First-principles data

CsBr2F (P4/mmm), +3% biaxial strain in the (001) plane by r2SCAN => energy relative to the unstrained cell 4.956 meV/atom, mean in-plane stress, positive in tension 0.832 GPa